Simulation summary

formula; symmetry; system; theory; theoretical band gap Eg [eV]
Hf5Al2; C2/m; at 6 GPa; hybrid DFT (HSE06); 0.00
Ga4PAs2Sb; I-4; -3% uniaxial strain along [110]; LC-ωPBE; 5.43